Computed values

Task: estimate the PBE result for the (11-20) surface of GeSiCSn in P3m1 (7.4 Å film).
Answer: valence band maximum below the vacuum level 4.5 eV

Q: What does PBEsol give for a (001)-oriented surface of SnPb2S3 in Immm (12.4 Å thick film)?
A: The valence band maximum below the vacuum level is 4.0 eV.

Task: estimate the rev-vdW-DF2 result for a two-dimensional structure of ordered W0.5Mo0.5Se2 in Pmma (2L).
Answer: valence band maximum below the vacuum level 5.3 eV

Task: estimate the PBEsol result for a (11-20)-oriented surface of ordered AlP0.5Sb0.5 in P3m1 (6.1 Å thick film).
Answer: valence band maximum below the vacuum level 5.1 eV

Task: estimate the r²SCAN result for a (11-20)-oriented surface of PbCdSSe in P3m1 (4.1 Å thick film).
Answer: valence band maximum below the vacuum level 5.4 eV

Q: What does LDA give for a (010)-oriented surface of Tl2BiSbSe4 in C2/m (8.4 Å thick film)?
A: The valence band maximum below the vacuum level is 4.8 eV.

Q: What does PBEsol give for a (100)-oriented surface of In2GaAs3 in Imm2 (6.4 Å thick film)?
A: The valence band maximum below the vacuum level is 4.9 eV.

Task: estimate the PBE result for a (10-10)-oriented surface of GaNbC2 in P63mc (14.9 Å thick film).
Answer: valence band maximum below the vacuum level 3.5 eV